Computed values

interstitial N at the Σ7 (321)[-111] symmetric tilt grain boundary in CsCl-type RuAl (one solute atom per 1.00 nm²) was studied in PBEsol (remark: not checked against measurements), where its energy of the solute at its most stable segregation site minus that at an interstitial site in bulk RuAl equals -0.79 eV.
Within RPBE, hydrogen incorporated interstitially at the coincidence phase boundary between (110)-oriented RuAl and (0001)-oriented titanium (one solute atom per 1.26 nm², matched at 10:18 surface cells, rotated by 5.3°, Ti strained by -2.2% and -4.2%) (remark: not checked against measurements; an idealized interface, with no sites tried inside the Ti) is found to have an energy of the solute at its most stable segregation site minus that at an interstitial site in bulk RuAl of -0.77 eV.
Within r2SCAN, interstitial H segregated to the RuAl(110)/WC-structured TaN(0001) interface with Ta termination of the TaN (most stable interstitial site, one solute atom per 1.51 nm², matched at 6:10 surface cells, rotated by 24.7°, TaN strained by 1.6% and -0.5%) (remark: not checked against measurements; an idealized interface, with no sites tried inside the TaN) is found to have an E<sub>seg</sub> relative to a bulk RuAl interstitial site (negative = bound) of -0.42 eV.